Computed values

compound, symmetry, method, B0 [GPa]
Hg7S2Se2Te3, "R3m, rhombohedral", Stillinger-Weber (force field), 49
SrPtP6, "C2/m, monoclinic", PET-OMat-S (machine-learned potential), 44
LaCdPb, P63mc, DFT (PBEsol), 54
Ba2CuO2ClBr, "I4mm, tetragonal", MACE-MPA-0 (machine-learned potential), 43